Simulation summary

We ran DFT (r2SCAN) on Y$_3$SbP$_2$ [P$\bar{3}$m1] and found that its phosphorus 3p band centre (filled states only, Fermi level at zero) is -2.60 eV.